compound; system; functional; remark; result
a free-standing (110) film of 8 cation layers cut from polar orthorhombic (Pca21) HfO2; polar axis c, with 3 × (O replaced by NH) on each face per 36 Å² cell; r²SCAN+rVV10; not checked against measurements; "mean bond length of NH bound to 3 cations (at the surface) 2.19 Å; mean Bader charge of NH bound to 3 cations (at the surface) -1.20 e; mean bond length of NH2 bound to 1 cation (at the surface) 2.07 Å; mean Bader charge of NH2 bound to 1 cation (at the surface) -0.63 e; mean bond length of O bound to 3 cations (at the surface) 2.10 Å; mean Bader charge of O bound to 3 cations (at the surface) -1.33 e"
unsupported (011) nanosheet comprising 8 cationic layers of m-ZrO2 (P21/c); 3 × (O → NH) per face per cell, cell area 38 Å²; r²SCAN+rVV10; not checked against measurements; "mean bond length of NH bound to 3 cations (at the surface) 2.30 Å; mean Bader charge of NH bound to 3 cations (at the surface) -1.25 e; mean bond length of NH2 bound to 2 cations (at the surface) 2.33 Å; mean Bader charge of NH2 bound to 2 cations (at the surface) -0.63 e; mean bond length of O bound to 3 cations (at the surface) 2.13 Å; mean Bader charge of O bound to 3 cations (at the surface) -1.34 e"